Calculated properties

* Nb0.61Zr0.39O2.3 glass: DFT (r2SCAN) (remark: a learned potential made the glass) zero-frequency dielectric constant 23.9